Simulation summary

Boltzmann equation in the hybrid HSE06 gives rhombohedral La1 Na1 Se2 (No. 166) a share of the lattice thermal conductivity that is tunnelling between modes at 300 K by the Boltzmann equation in HSE06 of 3.07 %, a ratio of the best direction's lattice thermal conductivity to the worst's at 300 K by the Boltzmann equation in HSE06 of 3.05, a lattice thermal conductivity in its worst direction at 300 K by the Boltzmann equation in HSE06 of 1.15 W/(m K), a mean width of the phonons, as a share of their frequency, at 300 K by the Boltzmann equation in HSE06 of 2.80 % and a mean lattice thermal conductivity in HSE06 at 300 K of 2.73 W/(m K).

DFT (r2SCAN) gives tetragonal Ce3 N6 Ta2 (No. 139) a density of 8.93 g/cm³, an energy above competing phases of -36 meV/atom, a cohesive energy of 6.77 eV/atom and a states at Fermi level of 0.49 per eV per atom.

DFT (r2SCAN) gives rhombohedral S1 Se3 Zn4(11-20) surface (No. 160) a surface energy of 0.43 J/m².

hybrid DFT (HSE06) predicts that tetragonal Ag1 Ga5 S8 (No. 81) has a calculated least direct gap of 2.15 eV, a calculated band gap with spin-orbit coupling of 2.12 eV, a density of 3.90 g/cm³ and an energy above competing phases of 25 meV/atom.

DFT (r2SCAN) gives rhombohedral Ga2 Hg1 Se2 (No. 166) an electronic permittivity of 7.23.

the bands' velocities (r2SCAN, with PBEsol's spin-orbit correction) predicts that tetragonal Sb1 Sc4 Te3 (No. 139) has a plasma energy in r2SCAN, with any correction for spin-orbit coupling of 4.02 eV.

r2SCAN+rVV10 gives monoclinic As1 C2 F13 S1(100) surface (No. 14) a surface energy of 0.09 J/m².

r2SCAN+rVV10 gives the (01-18) surface of HgInPSe (R3m) a surface energy of 0.58 J/m².

DFT (r2SCAN) gives orthorhombic In3 Sc7 (No. 71) a density of 4.72 g/cm³, an energy above competing phases of 15 meV/atom, a cohesive energy of 3.96 eV/atom and a states at Fermi level of 0.57 per eV per atom.

DFT (r2SCAN) predicts that the (021) surface of Y3Ge5 (Fdd2) has a surface energy of 0.93 J/m².

DFT (r2SCAN) predicts that orthorhombic Ga1 S3 Sc4 (No. 65) has a calculated band gap of 0.00 eV.

hybrid DFT (HSE06) predicts that orthorhombic O4 Pt1 Sn1 (No. 65) (temperature: 300) has a lattice thermal conductivity in its best direction at 300 K by the Boltzmann equation in HSE06 of 91.27 W/(m K), a mean lattice thermal conductivity with one isotope of each element at 300 K by the Boltzmann equation in HSE06 of 57.89 W/(m K), a share of the heat-carrying phonons' scattering that is by four-phonon collisions at 300 K by the Boltzmann equation in HSE06 of 9.1 %, a free path beyond which half of the heat is carried at 300 K by the Boltzmann equation in HSE06 of 95.5 nm, a lattice thermal conductivity along a at 300 K by the Boltzmann equation in HSE06 of 40.41 W/(m K) and a lattice thermal conductivity along b at 300 K by the Boltzmann equation in HSE06 of 35.40 W/(m K).